Relaxed structures from a DFT study of As substituting for Si at the coincidence interface of C54 TiSi2(001) with N-terminated TiN(111)

They can include metastable forms and reference structures, such as a clean host or a free molecule. Learned potentials proposed many of the starting structures, and made any amorphous part.

A slab (AsN76Si79Ti97), relaxed in r2SCAN with the first 59 atoms held:
253
Lattice="11.873 4.1324 0 2.3153 12.3972 0 0 0 33.91" pbc="T T F"
Ti 6.746 12.921 12.448
Ti 1.578 0.713 12.522
Ti 6.043 2.951 12.542
Ti 7.681 5.336 12.515
Ti 4.798 5.538 12.549
Ti 12.162 7.48 12.549
Ti 9.275 7.725 12.517
Ti 6.421 7.929 12.505
Ti 3.5 8.15 12.505
Ti 7.993 10.312 12.549
Ti 5.175 10.5 12.481
Ti 3.167 3.127 12.57
Ti 10.599 5.1 12.567
Ti 1.856 5.755 12.616
Ti 10.864 10.109 12.579
Ti 2.295 10.737 12.608
Ti 12.488 12.507 12.615
Ti 9.603 12.75 12.583
Ti 11.27 15.127 12.567
N 4.554 2.164 13.589
N 1.678 2.338 13.645
N 10.671 6.753 13.614
N 7.794 7.007 13.595
N 2.052 7.411 13.627
N 6.182 4.607 13.705
N 6.521 9.55 13.667
N 10.901 11.841 13.749
N 5.36 12.186 13.702
N 9.073 4.479 13.825
N 9.327 9.389 13.814
N 3.772 9.729 13.78
N 8.017 12.063 13.768
N 2.46 12.357 13.805
N 9.78 14.42 13.758
N 12.162 9.112 13.855
N 12.675 14.261 13.866
N 3.288 4.793 14.218
N 4.884 7.175 14.187
Si 6.691 12.444 15.05
Si 4.202 8.616 15.145
Ti 4.228 11.303 15.128
Ti 9.151 11.1 15.164
Ti 4.386 2.995 15.349
Si 9.044 5.598 15.298
Si 4.327 5.831 15.348
Ti 6.818 7.095 15.321
Ti 11.35 15.359 15.311
Si 1.913 1.937 15.376
Si 6.701 4.378 15.406
Ti 11.506 7.205 15.37
Si 9.211 8.439 15.38
Si 6.61 9.917 15.395
Si 11.436 12.152 15.444
Si 13.279 13.705 15.445
Si 9.079 14.273 15.39
Si 11.72 4.642 15.452
Ti 1.909 7.104 15.523
Si 11.635 9.757 15.483
Si 2.072 4.324 15.581
N 0.057 0.026 6.519
N 4.558 2.206 6.512
N 1.672 2.425 6.52
N 9.057 4.37 6.523
N 6.173 4.591 6.523
N 3.288 4.813 6.53
N 10.67 6.77 6.522
N 7.788 6.981 6.512
N 4.9 7.196 6.518
N 2.019 7.417 6.542
N 12.283 9.168 6.538
N 9.409 9.379 6.518
N 6.522 9.592 6.503
N 3.632 9.807 6.517
N 11.026 11.769 6.539
N 8.145 11.99 6.509
N 5.254 12.208 6.5
N 12.634 14.158 6.536
N 9.763 14.379 6.526
Ti 3.053 1.476 7.331
Ti 12.047 5.822 7.349
Ti 9.166 6.039 7.343
Ti 6.284 6.261 7.342
Ti 7.902 8.651 7.332
Ti 5.017 8.867 7.333
Ti 9.516 11.044 7.348
Ti 6.636 11.263 7.318
Ti 3.754 11.476 7.332
Ti 8.251 13.658 7.337
Ti 7.55 3.651 7.351
Ti 4.666 3.869 7.351
Ti 1.787 4.086 7.361
Ti 3.4 6.478 7.363
Ti 10.783 8.431 7.354
Ti 2.137 9.083 7.37
Ti 12.395 10.827 7.383
Ti 11.133 13.433 7.368
Ti 12.748 15.825 7.355
N 1.559 0.751 8.874
N 6.064 2.924 8.876
N 3.172 3.153 8.881
N 10.56 5.099 8.886
N 7.687 5.311 8.88
N 4.786 5.532 8.894
N 1.904 5.752 8.906
N 12.167 7.501 8.886
N 9.288 7.712 8.881
N 6.401 7.917 8.867
N 3.519 8.138 8.885
N 10.9 10.106 8.91
N 8.028 10.32 8.868
N 5.136 10.54 8.858
N 2.256 10.748 8.89
N 12.513 12.495 8.912
N 9.646 12.714 8.892
N 6.759 12.938 8.865
N 11.266 15.103 8.9
Ti 4.561 2.233 10.02
Ti 1.672 2.424 10.042
Ti 9.066 4.372 10.035
Ti 10.676 6.762 10.037
Ti 7.778 6.968 10.024
Ti 4.897 7.191 10.023
Ti 9.405 9.376 10.03
Ti 6.517 9.589 10.017
Ti 3.638 9.8 10.036
Ti 8.146 11.988 10.008
Ti 5.249 12.2 9.986
Ti 9.763 14.391 10.037
Ti 6.174 4.595 10.07
Ti 3.294 4.816 10.069
Ti 2.022 7.402 10.095
Ti 12.289 9.165 10.065
Ti 11.026 11.773 10.091
Ti 2.378 12.409 10.06
Ti 12.65 14.152 10.068
N 6.644 11.252 11.228
N 3.058 1.486 11.259
N 7.57 3.651 11.299
N 4.665 3.881 11.309
N 1.793 4.09 11.321
N 12.067 5.813 11.29
N 9.186 6.041 11.294
N 6.272 6.252 11.291
N 3.397 6.466 11.327
N 10.784 8.451 11.298
N 7.893 8.651 11.267
N 5.026 8.847 11.256
N 2.135 9.081 11.327
N 9.499 11.059 11.322
N 3.772 11.46 11.295
N 11.129 13.45 11.332
N 8.259 13.67 11.264
N 12.772 15.82 11.328
N 12.388 10.828 11.353
Ti 3.096 9.141 17.375
Ti 7.901 9.154 17.425
Si 3.06 11.85 17.443
Si 7.864 11.909 17.403
Ti 5.544 13.341 17.393
Ti 10.285 5.034 17.457
Ti 5.526 5.075 17.515
Si 3.235 6.416 17.538
Si 5.499 7.813 17.499
Si 10.286 10.534 17.515
Si 5.514 10.649 17.456
Ti 10.243 13.296 17.456
Si 12.647 14.767 17.52
Si 5.584 2.338 17.598
Si 0.865 2.353 17.595
Si 3.187 3.645 17.588
Si 7.849 3.639 17.562
Si 7.986 6.45 17.555
Si 10.257 7.737 17.559
Ti 12.715 9.174 17.665
Si 12.585 11.849 17.698
Si 7.971 10.563 19.536
Ti 0.794 0.86 19.608
Si 10.181 3.675 19.644
Si 10.335 6.422 19.64
Si 3.179 7.774 19.629
Si 7.881 7.785 19.626
Ti 5.542 9.219 19.624
Ti 10.33 9.165 19.641
Si 3.197 10.547 19.574
Si 5.461 11.932 19.562
Si 10.264 11.898 19.65
Si 3.208 2.285 19.741
Si 0.837 3.573 19.744
Si 5.448 3.631 19.728
Ti 3.185 5.048 19.666
Ti 7.878 5.058 19.712
Si 5.536 6.517 19.685
Ti 7.849 13.28 19.656
Ti 12.625 13.353 19.677
Si 10.23 14.712 19.693
Si 12.759 10.593 19.784
Si 2.152 8.657 21.643
Ti 6.793 11.212 21.64
Si 11.404 5.504 21.705
Si 11.554 8.578 21.715
Si 9.125 9.835 21.749
Si 4.268 12.554 21.698
Ti 13.772 15.34 21.714
Si 9.085 4.394 21.849
Si 6.639 5.843 21.825
Ti 9.11 7.102 21.772
Si 6.813 8.572 21.774
Si 4.36 9.992 21.802
Si 9.097 12.594 21.783
Si 6.51 13.723 21.843
Si 11.393 14.002 21.847
Ti 6.667 3.013 21.924
Si 4.363 4.595 21.888
Si 2.01 5.434 21.851
Ti 11.497 11.248 21.888
Ti 4.325 7.227 21.997
Ti 1.933 2.852 22.052
Si 4.334 2.884 23.544
Si 11.189 7.001 23.528
Si 1.822 7.172 23.467
Si 6.783 4.718 23.889
Si 9.185 8.55 23.866
Si 11.752 9.704 23.935
Si 1.955 9.844 23.862
Si 7.117 9.963 23.868
Ti 9.425 11.174 23.937
Ti 5.285 11.976 23.901
Si 9.218 13.742 23.871
Si 11.472 4.043 23.958
Si 8.997 5.742 23.981
Ti 6.795 7.33 24.017
Si 4.888 9.159 24.015
Ti 11.326 15.405 24.028
Si 11.597 12.784 24.078
Ti 2.817 4.881 24.263
Si 1.291 2.787 24.859
Si 5.052 5.663 25.441
Ti 3.248 7.801 25.397
Ti 5.968 3.075 25.497
Si 7.543 12.842 25.458
Si 3.649 10.328 25.624
Ti 10.912 8.258 25.804
Si 3.379 12.745 25.766
Ti 10.38 5.056 26.011
Si 8.213 8.336 26.048
Ti 7.605 5.617 26.122
Ti 10.197 13.158 26.147
Ti 12.965 14.555 26.152
Si 10.869 10.649 26.368
Si 8.511 10.805 26.442
Si 12.698 12.106 26.42
Si 8.402 3.26 26.619
As 9.459 6.933 27.511

A slab (AsN76Si79Ti97), relaxed in r2SCAN with the first 59 atoms held:
253
Lattice="11.873 4.1324 0 2.3153 12.3972 0 0 0 33.91" pbc="T T F"
Ti 6.746 12.921 12.448
Ti 1.578 0.713 12.522
Ti 6.043 2.951 12.542
Ti 7.681 5.336 12.515
Ti 4.798 5.538 12.549
Ti 12.162 7.48 12.549
Ti 9.275 7.725 12.517
Ti 6.421 7.929 12.505
Ti 3.5 8.15 12.505
Ti 7.993 10.312 12.549
Ti 5.175 10.5 12.481
Ti 3.167 3.127 12.57
Ti 10.599 5.1 12.567
Ti 1.856 5.755 12.616
Ti 10.864 10.109 12.579
Ti 2.295 10.737 12.608
Ti 12.488 12.507 12.615
Ti 9.603 12.75 12.583
Ti 11.27 15.127 12.567
N 4.554 2.164 13.589
N 1.678 2.338 13.645
N 10.671 6.753 13.614
N 7.794 7.007 13.595
N 2.052 7.411 13.627
N 6.182 4.607 13.705
N 6.521 9.55 13.667
N 10.901 11.841 13.749
N 5.36 12.186 13.702
N 9.073 4.479 13.825
N 9.327 9.389 13.814
N 3.772 9.729 13.78
N 8.017 12.063 13.768
N 2.46 12.357 13.805
N 9.78 14.42 13.758
N 12.162 9.112 13.855
N 12.675 14.261 13.866
N 3.288 4.793 14.218
N 4.884 7.175 14.187
Si 6.691 12.444 15.05
Si 4.202 8.616 15.145
Ti 4.228 11.303 15.128
Ti 9.151 11.1 15.164
Ti 4.386 2.995 15.349
Si 9.044 5.598 15.298
Si 4.327 5.831 15.348
Ti 6.818 7.095 15.321
Ti 11.35 15.359 15.311
Si 1.913 1.937 15.376
Si 6.701 4.378 15.406
Ti 11.506 7.205 15.37
Si 9.211 8.439 15.38
Si 6.61 9.917 15.395
Si 11.436 12.152 15.444
Si 13.279 13.705 15.445
Si 9.079 14.273 15.39
Si 11.72 4.642 15.452
Ti 1.909 7.104 15.523
Si 11.635 9.757 15.483
Si 2.072 4.324 15.581
N 0.057 0.026 6.52
N 4.558 2.206 6.512
N 1.672 2.425 6.52
N 9.057 4.37 6.523
N 6.173 4.591 6.523
N 3.288 4.813 6.53
N 10.67 6.77 6.522
N 7.788 6.981 6.512
N 4.9 7.196 6.518
N 2.019 7.417 6.543
N 12.283 9.168 6.538
N 9.409 9.379 6.519
N 6.522 9.592 6.503
N 3.632 9.807 6.517
N 11.026 11.769 6.539
N 8.145 11.99 6.509
N 5.254 12.208 6.5
N 12.634 14.158 6.536
N 9.763 14.379 6.526
Ti 3.053 1.476 7.331
Ti 12.047 5.822 7.35
Ti 9.166 6.039 7.343
Ti 6.284 6.261 7.342
Ti 7.902 8.651 7.332
Ti 5.017 8.867 7.333
Ti 9.516 11.044 7.348
Ti 6.636 11.263 7.318
Ti 3.754 11.476 7.332
Ti 8.251 13.658 7.337
Ti 7.55 3.651 7.351
Ti 4.666 3.869 7.351
Ti 1.787 4.086 7.361
Ti 3.4 6.478 7.363
Ti 10.783 8.431 7.354
Ti 2.137 9.083 7.37
Ti 12.395 10.826 7.383
Ti 11.133 13.433 7.368
Ti 12.748 15.825 7.356
N 1.559 0.751 8.874
N 6.064 2.924 8.876
N 3.172 3.152 8.881
N 10.56 5.099 8.886
N 7.686 5.311 8.88
N 4.786 5.532 8.894
N 1.904 5.752 8.906
N 12.167 7.501 8.886
N 9.288 7.712 8.881
N 6.401 7.917 8.867
N 3.519 8.138 8.886
N 10.9 10.106 8.91
N 8.028 10.32 8.868
N 5.136 10.54 8.858
N 2.256 10.748 8.89
N 12.513 12.495 8.912
N 9.646 12.714 8.892
N 6.759 12.938 8.865
N 11.266 15.103 8.901
Ti 4.561 2.233 10.02
Ti 1.671 2.424 10.043
Ti 9.066 4.371 10.035
Ti 10.676 6.762 10.037
Ti 7.778 6.968 10.024
Ti 4.897 7.191 10.023
Ti 9.405 9.376 10.031
Ti 6.517 9.589 10.017
Ti 3.638 9.8 10.036
Ti 8.145 11.988 10.008
Ti 5.249 12.2 9.986
Ti 9.764 14.391 10.037
Ti 6.174 4.595 10.07
Ti 3.294 4.816 10.069
Ti 2.022 7.402 10.095
Ti 12.289 9.165 10.065
Ti 11.026 11.773 10.091
Ti 2.378 12.409 10.06
Ti 12.65 14.152 10.068
N 6.644 11.252 11.228
N 3.058 1.486 11.259
N 7.57 3.651 11.299
N 4.665 3.881 11.309
N 1.793 4.09 11.321
N 12.067 5.813 11.29
N 9.186 6.041 11.294
N 6.272 6.252 11.291
N 3.397 6.466 11.327
N 10.784 8.451 11.299
N 7.893 8.651 11.267
N 5.026 8.847 11.256
N 2.135 9.081 11.327
N 9.499 11.059 11.322
N 3.772 11.46 11.295
N 11.129 13.45 11.332
N 8.259 13.67 11.264
N 12.772 15.82 11.328
N 12.388 10.828 11.353
Ti 3.097 9.143 17.375
Ti 7.9 9.153 17.428
Si 3.058 11.847 17.445
Si 7.864 11.905 17.404
Ti 5.545 13.338 17.39
Ti 10.285 5.034 17.461
Ti 5.527 5.076 17.513
Si 3.235 6.417 17.536
Si 5.5 7.812 17.503
Si 10.285 10.533 17.512
Si 5.513 10.643 17.458
Ti 10.244 13.299 17.457
Si 12.647 14.77 17.521
Si 5.585 2.343 17.596
Si 0.862 2.351 17.589
Si 3.189 3.648 17.584
Si 7.851 3.644 17.567
Si 7.986 6.449 17.563
Si 10.255 7.732 17.559
Ti 12.715 9.176 17.662
Si 12.586 11.851 17.696
Si 7.966 10.561 19.542
Ti 0.792 0.862 19.603
Si 3.186 7.776 19.622
Si 7.88 7.785 19.637
Ti 5.539 9.218 19.632
Ti 10.324 9.165 19.634
Si 3.194 10.55 19.583
Si 5.465 11.927 19.561
Si 10.267 11.896 19.644
Ti 7.85 13.281 19.649
Si 3.21 2.285 19.718
Si 0.83 3.572 19.73
Si 5.449 3.635 19.728
Si 10.186 3.672 19.656
Ti 3.187 5.048 19.661
Ti 7.883 5.057 19.726
Si 10.334 6.42 19.652
Si 5.538 6.513 19.688
Ti 12.62 13.356 19.674
Si 10.228 14.718 19.696
Si 12.758 10.596 19.779
Si 2.141 8.647 21.627
Si 11.393 5.482 21.709
Si 11.56 8.6 21.699
Si 9.122 9.828 21.743
Ti 6.795 11.223 21.656
Si 4.277 12.538 21.677
Ti 13.775 15.335 21.744
Si 2.02 5.434 21.841
Si 6.64 5.852 21.834
Ti 9.109 7.098 21.791
Si 6.808 8.585 21.791
Si 4.355 9.984 21.813
Si 9.098 12.599 21.767
Si 6.513 13.739 21.818
Ti 6.662 3.02 21.923
Si 9.092 4.396 21.88
Si 4.36 4.592 21.899
Ti 11.498 11.25 21.888
Si 11.389 14.01 21.856
Ti 1.94 2.842 22
Ti 4.328 7.231 21.989
Si 11.284 7.042 23.485
Si 1.825 7.163 23.452
Si 4.277 2.861 23.557
Si 6.784 4.737 23.89
Si 9.179 8.555 23.881
Si 11.752 9.703 23.94
Si 1.986 9.754 23.853
Si 7.119 9.986 23.898
Ti 9.426 11.176 23.904
Ti 5.234 12.07 23.935
Si 9.192 13.741 23.854
Si 9.031 5.734 24.029
Ti 6.796 7.339 24.031
Ti 11.298 15.401 24.049
Si 4.875 9.217 24.068
Si 11.573 12.792 24.077
Si 13.844 16.304 24.082
Ti 2.85 4.916 24.255
Si 1.545 2.702 24.671
Ti 3.218 7.845 25.394
Si 7.484 12.867 25.431
Ti 5.941 3.079 25.464
Si 5.072 5.684 25.461
Si 3.57 10.443 25.645
Si 1.102 0.508 25.822
Ti 11.029 8.157 25.79
Ti 10.364 4.928 26.102
Si 8.287 8.254 26.09
Ti 10.12 13.057 26.126
Ti 12.866 14.369 26.105
Ti 7.612 5.578 26.152
Si 10.771 10.553 26.352
Si 8.407 10.795 26.356
Si 12.639 11.97 26.428
As 8.364 3.173 26.705
Si 9.551 6.864 27.423

A slab (AsN76Si79Ti97), relaxed in r2SCAN with the first 59 atoms held:
253
Lattice="11.873 4.1324 0 2.3153 12.3972 0 0 0 33.91" pbc="T T F"
Ti 6.746 12.921 12.448
Ti 1.578 0.713 12.522
Ti 6.043 2.951 12.542
Ti 7.681 5.336 12.515
Ti 4.798 5.538 12.549
Ti 12.162 7.48 12.549
Ti 9.275 7.725 12.517
Ti 6.421 7.929 12.505
Ti 3.5 8.15 12.505
Ti 7.993 10.312 12.549
Ti 5.175 10.5 12.481
Ti 3.167 3.127 12.57
Ti 10.599 5.1 12.567
Ti 1.856 5.755 12.616
Ti 10.864 10.109 12.579
Ti 2.295 10.737 12.608
Ti 12.488 12.507 12.615
Ti 9.603 12.75 12.583
Ti 11.27 15.127 12.567
N 4.554 2.164 13.589
N 1.678 2.338 13.645
N 10.671 6.753 13.614
N 7.794 7.007 13.595
N 2.052 7.411 13.627
N 6.182 4.607 13.705
N 6.521 9.55 13.667
N 10.901 11.841 13.749
N 5.36 12.186 13.702
N 9.073 4.479 13.825
N 9.327 9.389 13.814
N 3.772 9.729 13.78
N 8.017 12.063 13.768
N 2.46 12.357 13.805
N 9.78 14.42 13.758
N 12.162 9.112 13.855
N 12.675 14.261 13.866
N 3.288 4.793 14.218
N 4.884 7.175 14.187
Si 6.691 12.444 15.05
Si 4.202 8.616 15.145
Ti 4.228 11.303 15.128
Ti 9.151 11.1 15.164
Ti 4.386 2.995 15.349
Si 9.044 5.598 15.298
Si 4.327 5.831 15.348
Ti 6.818 7.095 15.321
Ti 11.35 15.359 15.311
Si 1.913 1.937 15.376
Si 6.701 4.378 15.406
Ti 11.506 7.205 15.37
Si 9.211 8.439 15.38
Si 6.61 9.917 15.395
Si 11.436 12.152 15.444
Si 13.279 13.705 15.445
Si 9.079 14.273 15.39
Si 11.72 4.642 15.452
Ti 1.909 7.104 15.523
Si 11.635 9.757 15.483
Si 2.072 4.324 15.581
N 0.057 0.026 6.52
N 4.558 2.206 6.512
N 1.672 2.425 6.52
N 9.057 4.37 6.523
N 6.173 4.591 6.523
N 3.288 4.813 6.53
N 10.67 6.77 6.522
N 7.788 6.981 6.512
N 4.9 7.196 6.518
N 2.019 7.417 6.543
N 12.283 9.168 6.538
N 9.408 9.379 6.518
N 6.522 9.592 6.504
N 3.632 9.807 6.517
N 11.026 11.769 6.539
N 8.145 11.99 6.509
N 5.254 12.208 6.5
N 12.634 14.158 6.536
N 9.763 14.379 6.526
Ti 3.053 1.477 7.331
Ti 12.047 5.822 7.349
Ti 9.166 6.039 7.343
Ti 6.284 6.261 7.342
Ti 7.902 8.651 7.332
Ti 5.017 8.867 7.333
Ti 9.516 11.044 7.347
Ti 6.636 11.263 7.318
Ti 3.754 11.476 7.332
Ti 8.251 13.658 7.337
Ti 7.55 3.651 7.351
Ti 4.666 3.869 7.351
Ti 1.787 4.086 7.361
Ti 3.4 6.478 7.363
Ti 10.783 8.431 7.354
Ti 2.137 9.083 7.37
Ti 12.395 10.827 7.383
Ti 11.133 13.433 7.368
Ti 12.748 15.825 7.356
N 1.56 0.751 8.874
N 6.064 2.924 8.876
N 3.172 3.152 8.881
N 10.56 5.099 8.887
N 7.687 5.311 8.88
N 4.787 5.532 8.894
N 1.904 5.752 8.906
N 12.167 7.501 8.886
N 9.288 7.712 8.881
N 6.401 7.917 8.867
N 3.519 8.138 8.886
N 10.9 10.107 8.91
N 8.028 10.321 8.868
N 5.136 10.54 8.858
N 2.256 10.748 8.89
N 12.513 12.495 8.912
N 9.646 12.714 8.891
N 6.759 12.938 8.865
N 11.266 15.103 8.9
Ti 4.561 2.233 10.02
Ti 1.671 2.425 10.042
Ti 9.067 4.371 10.035
Ti 10.677 6.762 10.037
Ti 7.779 6.968 10.024
Ti 4.897 7.191 10.023
Ti 9.405 9.376 10.03
Ti 6.518 9.588 10.017
Ti 3.638 9.8 10.036
Ti 8.146 11.988 10.007
Ti 5.249 12.2 9.986
Ti 9.764 14.391 10.037
Ti 6.175 4.595 10.07
Ti 3.294 4.816 10.069
Ti 2.022 7.402 10.096
Ti 12.289 9.165 10.065
Ti 11.026 11.773 10.091
Ti 2.378 12.409 10.06
Ti 12.651 14.152 10.068
N 6.644 11.252 11.228
N 3.058 1.486 11.259
N 7.57 3.651 11.299
N 4.665 3.881 11.309
N 1.794 4.089 11.32
N 12.067 5.813 11.29
N 9.186 6.041 11.294
N 6.273 6.253 11.291
N 3.397 6.466 11.327
N 10.784 8.451 11.298
N 7.893 8.651 11.267
N 5.026 8.847 11.256
N 2.135 9.081 11.328
N 9.499 11.059 11.322
N 3.772 11.46 11.295
N 11.129 13.45 11.332
N 8.259 13.67 11.264
N 12.772 15.82 11.328
N 12.389 10.828 11.353
Ti 3.095 9.148 17.378
Ti 7.9 9.151 17.42
Si 5.508 10.652 17.442
Si 3.062 11.851 17.44
Si 7.865 11.906 17.413
Ti 5.543 13.343 17.378
Ti 10.287 5.036 17.466
Ti 5.528 5.065 17.511
Si 3.232 6.421 17.537
Si 5.503 7.802 17.49
Si 10.287 10.535 17.523
Ti 10.244 13.29 17.465
Si 12.642 14.764 17.526
Si 5.585 2.324 17.604
Si 0.866 2.364 17.591
Si 3.187 3.648 17.582
Si 7.848 3.633 17.567
Si 7.986 6.441 17.555
Si 10.257 7.745 17.568
Ti 12.714 9.178 17.662
Si 12.584 11.85 17.697
Si 7.979 10.556 19.537
Si 5.46 11.942 19.528
Ti 0.772 0.875 19.587
Si 3.148 7.79 19.619
Si 7.904 7.783 19.626
Ti 5.541 9.216 19.586
Si 3.162 10.554 19.584
Si 3.207 2.298 19.713
Si 0.821 3.587 19.749
Si 5.466 3.621 19.732
Si 10.196 3.668 19.664
Ti 3.19 5.049 19.651
Ti 7.893 5.048 19.713
Si 10.334 6.429 19.657
Si 5.549 6.503 19.665
Ti 10.32 9.171 19.664
Si 10.248 11.89 19.677
Ti 7.856 13.27 19.681
Ti 12.609 13.344 19.682
Si 10.244 14.706 19.704
Si 12.723 10.584 19.784
Ti 6.738 11.207 21.596
Si 4.29 12.619 21.642
Si 11.428 5.571 21.72
Si 6.805 8.543 21.719
Si 11.509 8.515 21.737
Si 2.105 8.649 21.67
Si 4.33 9.933 21.721
Si 2.025 5.489 21.812
Si 6.631 5.794 21.82
Ti 9.1 7.105 21.803
Si 9.108 9.866 21.812
Si 6.478 13.748 21.82
Si 11.415 14.029 21.844
Ti 13.827 15.363 21.768
Ti 6.673 2.972 21.941
Si 9.107 4.389 21.86
Si 4.382 4.562 21.863
Ti 4.298 7.177 21.907
Ti 11.497 11.232 21.919
Si 9.079 12.547 21.874
Ti 1.936 2.92 22.063
Si 4.384 2.86 23.54
Si 1.825 7.17 23.523
Si 11.041 6.873 23.696
Si 6.998 9.992 23.798
Ti 4.725 11.582 23.792
Si 6.749 4.678 23.916
Si 9.093 8.575 23.911
Si 4.793 8.993 23.876
Si 11.902 9.569 23.89
Si 2.334 9.812 23.93
Si 11.5 4.024 24.031
Si 8.917 5.709 23.994
Ti 6.748 7.288 23.954
Si 11.613 12.84 23.977
Si 9.159 13.675 23.968
Ti 11.299 15.424 24.034
Ti 9.535 11.107 24.15
Ti 2.995 4.933 24.156
Si 1.062 3.438 24.894
Ti 3.352 7.761 25.428
Si 5.111 5.611 25.539
Ti 5.983 3.026 25.578
Ti 10.714 8.53 25.926
Si 7.951 12.808 25.913
Ti 10.457 5.221 25.993
Si 4.293 10.145 26.048
Si 3.29 12.304 25.974
Si 8.008 8.381 26.056
Si 6.83 10.663 26.082
Ti 13.118 14.586 26.127
Ti 7.613 5.665 26.164
Ti 10.498 13.327 26.16
Si 12.802 12.048 26.253
Si 8.561 3.381 26.655
As 10.744 10.881 26.693
Si 9.352 7.05 27.432
